Crystal & Symmetry & System & Functional & Remark & Result \\
\hline
Ge$_{4}$SnSe$_{2}$Te$_{3}$ & R3m, No. 160 & - & DFT-LDA & doubtful: the gap is so narrow that the bands may be inverted & m$_{e}$* 0.31 m_e \\
C$_{23}$H$_{11}$F$_{5}$Te$_{2}$S$_{2}$ & P$\bar{1}$, No. 2 & - & DFT-LDA & - & formation energy -0.13 eV per atom \\
LaNi$_{2}$Ge$_{2}$ & I4/mmm, No. 139 & - & r2SCAN+SOC & - & average DOS within approximately ±0.4 eV of the Fermi level 0.794 states/eV per atom \\
LiAgGeN$_{2}$ & P$\bar{4}$m2, No. 115 & - & SevenNet-l3i5 (machine-learned potential) & - & volume per atom 12.8 A^3/atom \\
YbPtAs & P$\bar{6}$2m, No. 189 & at 6 GPa & DFT (r2SCAN) & doubtful: two programs disagree under PBEsol & a-axis length 6.634 Å; c 4.200 Å \\
C$_{18}$H$_{10}$F$_{2}$N$_{2}$ & P2$_{1}$/c, No. 14 & - & DFT-LDA & doubtful: it includes the strain energy of another functional's geometry & formation energy -0.18 eV per atom \\
Zr$_{5}$In$_{2}$Cd & I4/mmm, No. 139 & - & TM & doubtful: it includes the strain energy of another functional's geometry & formation energy -0.25 eV per atom \\
MgSmPd$_{4}$In$_{2}$ & R$\bar{3}$m, No. 166 & - & PBEsol+SOC & - & average DOS within approximately ±0.2 eV of the Fermi level 1.460 states/eV per atom; max. atomic spin moment m$_{s}$ 5.309 μ_B; max. abs. orbital moment on a single atom 2.129 μ_B \\
HfRhPb & Pnma, No. 62 & - & DFT (r2SCAN) & - & average DOS within approximately ±0.4 eV of the Fermi level 0.529 states/eV per atom \\
SrScIr2Ga2 & P-3m1 & - & hybrid DFT (HSE06) & - & lowest ω$_{opt}$(Γ) (< 0 if imaginary) 86.45 cm⁻¹ \\
Cu$_{2}$SnTe$_{3}$ & Imm2, No. 44 & at 1 GPa & HSE12s & doubtful & calculated minimum direct energy gap 0.440 eV \\
Sb$_{3}$AsS$_{3}$ & R$\bar{3}$m, No. 166 & +0.75% biaxial strain in the (0001) plane & r2SCAN+D3(BJ) & - & volume per atom 25.1 A^3/atom \\